Computed values

In0.108Ga0.892P [F-43m], random alloy | hybrid DFT (HSE06) | bandgap E_g (VBM → CB at L): 2.47 eV | conduction band edge near k = (0.39, 0.39, 0.39) relative to the VBM: 2.56 eV
WTeSe [P6₃/mmc], randomly mixed alloy | hybrid DFT (HSE06) | K-valley conduction band energy relative to the VBM: 1.71 eV
Cu₂ZnSiSeS₃ [Pmn2₁], randomly mixed alloy | hybrid DFT (HSE06) | conduction band edge near k = (0, 0, 0.4) relative to the VBM: 2.71 eV
Ba0.65Ca0.35MoO4 [I41/a], random alloy | hybrid DFT (HSE06) | conduction band edge near k = (0.38, 0.36, 1) relative to the VBM: 5.49 eV